DFT results

amorphous form of InGaZnO4, O atom (bonded to 2 In and 2 Ga; 2.43 Å from the defect) at interstitial H (charge +1; as a hydroxyl; nearest metals Zn at 2.2 Å, Ga at 2.3 Å, In at 2.4 Å, In at 2.6 Å and Zn at 2.7 Å) | HSE06 on r2SCAN geometries (remark: such values missed their lab check; a learned potential made the glass) | ¹⁷O NMR quadrupolar coupling parameter C_Q: 2.70 MHz
amorphous In-Zn oxide (In:Zn = 1:2), O atom (bonded to 1 In and 3 Zn; 3.14 Å from the defect) at an O vacancy (charge +2; the missing O was bonded to 1 In and 3 Zn; nearest metals In at 2.3 Å, Zn at 2.4 Å, Zn at 2.5 Å, Zn at 2.7 Å and Zn at 3.3 Å) | LAK on r2SCAN geometries (remark: such values missed their lab check; a learned potential made the glass; the sign means little, as η is near 1) | ¹⁷O NMR quadrupolar coupling parameter C_Q: -2.90 MHz
amorphous In-Ga-Zn oxide (In:Ga:Zn = 5:1:6), O atom (bonded to 2 In and 2 Zn; 2.98 Å from the defect) at an O vacancy (charge +2; the missing O was bonded to 3 In and 1 Zn; nearest metals In at 2.4 Å, In at 2.5 Å, Zn at 2.7 Å, In at 2.9 Å and Zn at 3.1 Å) | r2SCAN (remark: such values missed their lab check; a learned potential made the glass) | ¹⁷O NMR quadrupolar coupling parameter C_Q: -2.28 MHz | ηQ: 0.49
amorphous form of Ga2O3, O atom (bonded to 3 Ga; 3.88 Å from the defect) at interstitial H (charge -1; as H on metal; nearest metals Ga at 1.6 Å, Ga at 2.2 Å, Ga at 2.5 Å, Ga at 2.6 Å and Ga at 3.2 Å) | r2SCAN (remark: such values missed their lab check; a learned potential made the glass; usually not the lowest form at this charge; includes a lasting rearrangement of the glass) | ¹⁷O NMR quadrupolar coupling parameter C_Q: 6.29 MHz | ηQ: 0.08